{"compound": "Sr3VPO8", "space_group": "R3m", "method": "DFT-HSE06", "remark": "doubtful: it includes the strain energy of another functional's geometry", "mixing energy relative to Sr3V2O8 and Sr3P2O8 in the R-3m structure [meV per atom]": 9.638}